Simulation summary

Q: What does PBE+D3 give for PbSi₄C₅ (space group R3m)?
A: The average volume per atom is 11.8 Å³/atom.

Q: What does PBE+U give for CsNaMnO₃ (space group Cmcm)?
A: The a is 6.011 Å, the lattice constant b is 11.22 Å and the lattice parameter c is 5.634 Å.

Q: What does PET-OMat-S+D3(BJ) (machine-learned potential) give for ZrPtS₄ (space group P2/m) (-4.5% uniaxial strain along [010])?
A: The energy difference ΔE with respect to the unstrained lattice is 18.57 meV per atom and the uniaxial tensile stress (negative in compression) is -6.726 GPa.

Q: What does GGA-PBEsol give for CdSnPbCl₆ (space group P312) (remark: doubtful)?
A: The ⟨ε∞⟩ is 4.676 and the static refractive index n(0) averaged over directions is 2.162.

Task: estimate the GGA-PBEsol result for cubic rubidium selenide.
Answer: lowest zone-center optical phonon frequency (negative if imaginary) 77.88 1/cm

Q: What does r²SCAN give for ordered Ge₀.₅Si₂.₅N₄ (space group I-4) (+2% biaxial strain in the (110) plane)?
A: The conduction-band effective mass is 0.69 m0.

Task: estimate the GGA-PBE result for TmNi₂Si₂ (space group I4/mmm).
Answer: net spin moment 0.28 μB per atom

Task: estimate the PET-OMat-S+D3(BJ) (machine-learned potential) result for ordered InP₀.₂As₀.₈ (space group Cm).
Answer: modulus of rigidity (Hill average) 26.29 GPa, E_VRH 68.13 GPa, Poisson's ratio (Hill) 0.296, hardness (Vickers, empirical estimate) 3.970 GPa, longitudinal wave velocity of the polycrystalline aggregate 4.106 km/s and shear sound speed (polycrystalline) 2.212 km/s